Computed values

Task: estimate the r²SCAN result for Ba2PtIn (Amm2).
Answer: spectral width of the hyperbolic regime 0.00 eV and average interband ε₂ between 800 and 2500 nm 23

Task: estimate the r²SCAN result for IrNiTe6 (R-3, rhombohedral).
Answer: spectral width of the hyperbolic regime 0.00 eV and average interband ε₂ between 800 and 2500 nm 52

Task: estimate the r²SCAN result for BaRhAl (Pnma).
Answer: spectral width of the hyperbolic regime 0.00 eV and average interband ε₂ between 800 and 2500 nm 30

Task: estimate the r²SCAN result for Al2MnNb (P4/mmm, tetragonal).
Answer: spectral width of the hyperbolic regime 0.00 eV and average interband ε₂ between 800 and 2500 nm 37

Task: estimate the r²SCAN result for Al3Cu2Hf3 (Cmcm, orthorhombic).
Answer: spectral width of the hyperbolic regime 0.00 eV and average interband ε₂ between 800 and 2500 nm 37

Task: estimate the r²SCAN result for In9La2Sr (P4/mmm, tetragonal).
Answer: spectral width of the hyperbolic regime 0.00 eV and average interband ε₂ between 800 and 2500 nm 47

Q: What does r²SCAN give for MnCuS2 (I-42d, tetragonal)?
A: The spectral width of the hyperbolic regime is 0.00 eV and the average interband ε₂ between 800 and 2500 nm is 3.2.

Task: estimate the r²SCAN result for Ga2Au2AgY (P-3m1, trigonal).
Answer: spectral width of the hyperbolic regime 0.00 eV and average interband ε₂ between 800 and 2500 nm 37

Task: estimate the r²SCAN result for Au2Zn8Ga (C2/m).
Answer: spectral width of the hyperbolic regime 0.00 eV and average interband ε₂ between 800 and 2500 nm 68

Task: estimate the r²SCAN result for PbCa (P4/mmm, tetragonal).
Answer: spectral width of the hyperbolic regime 0.06 eV and average interband ε₂ between 800 and 2500 nm 16

Task: estimate the r²SCAN result for Mg2TlIn (R-3m).
Answer: spectral width of the hyperbolic regime 0.00 eV and average interband ε₂ between 800 and 2500 nm 36

Task: estimate the r²SCAN result for AgPtSc2 (P4/mmm, tetragonal).
Answer: spectral width of the hyperbolic regime 0.00 eV and average interband ε₂ between 800 and 2500 nm 13

Task: estimate the r²SCAN result for NbRuPd2 (P4/mmm).
Answer: spectral width of the hyperbolic regime 0.00 eV and average interband ε₂ between 800 and 2500 nm 48

Q: What does r²SCAN give for Sc4C2TeS (P-6m2, hexagonal)?
A: The spectral width of the hyperbolic regime is 0.00 eV and the average interband ε₂ between 800 and 2500 nm is 7.3.

Q: What does r²SCAN+rVV10 give for Bi2Au4CaBa (R-3m, rhombohedral)?
A: The spectral width of the hyperbolic regime is 0.00 eV and the average interband ε₂ between 800 and 2500 nm is 38.

Q: What does r²SCAN give for Ga3AuPt4Ca2 (P-4m2, tetragonal)?
A: The spectral width of the hyperbolic regime is 0.00 eV and the average interband ε₂ between 800 and 2500 nm is 39.

Q: What does r²SCAN give for SrCa4InAl5 (P-6m2)?
A: The spectral width of the hyperbolic regime is 0.00 eV and the average interband ε₂ between 800 and 2500 nm is 35.

Task: estimate the r²SCAN result for Al3Zn2Ag2 (C2/m, monoclinic).
Answer: spectral width of the hyperbolic regime 0.00 eV and average interband ε₂ between 800 and 2500 nm 59

Q: What does r²SCAN give for CuCa2SrBa (P4/mmm, tetragonal)?
A: The spectral width of the hyperbolic regime is 0.00 eV and the average interband ε₂ between 800 and 2500 nm is 26.

Q: What does r²SCAN give for Fe8Si (I4/mmm, tetragonal)?
A: The spectral width of the hyperbolic regime is 0.00 eV and the average interband ε₂ between 800 and 2500 nm is 39.

Task: estimate the r²SCAN result for Ca2Pt7GaAs3 (I-4m2).
Answer: spectral width of the hyperbolic regime 0.00 eV and average interband ε₂ between 800 and 2500 nm 35

Task: estimate the r²SCAN result for AlIr3La2Si4 (P-4m2, tetragonal).
Answer: spectral width of the hyperbolic regime 0.00 eV and average interband ε₂ between 800 and 2500 nm 33

Q: What does r²SCAN give for InCu3Y2 (Fmmm, orthorhombic)?
A: The spectral width of the hyperbolic regime is 0.00 eV and the average interband ε₂ between 800 and 2500 nm is 36.

Q: What does r²SCAN give for Cu2Pd5Ti (Pbam, orthorhombic)?
A: The spectral width of the hyperbolic regime is 0.00 eV and the average interband ε₂ between 800 and 2500 nm is 50.